Simulation summary

Measurements on MgO (Fm-3m) find a linear thermal expansion coefficient of 13.5 10⁻⁶/K (average). Measurements on MgO (phase not stated) find a Grüneisen parameter of 1.52 (thermodynamic gamma). According to r2SCAN, quasi-harmonic to first order, MgO (F-43m) has a mean linear thermal expansion at 300 K by r2SCAN of 5.3 10⁻⁶/K, a mean linear thermal expansion from 300 to 1000 K by r2SCAN of 7.5 10⁻⁶/K, a mean Grüneisen parameter at 300 K by r2SCAN of 0.78 and a thermal pressure coefficient at 300 K by r2SCAN of 1.95 MPa/K.